According to r2SCAN+U+rVV10, Cr1 F5 (space group P2$_1$2$_1$2$_1$, no. 19) has an electrons per atom (filled shells, Cr 3d) of 3.6, a band centre from the valence band top (filled shells, Cr 3d) of -4.44 eV, an electrons per atom (filled shells, F 2p) of 5.4 and a band centre from the valence band top (filled shells, F 2p) of -3.08 eV. According to r²SCAN, Ce2 Fe1 Pt3 Si4 (space group P-4m2, no. 115) has a magnetic moment of 0.00 μB/atom.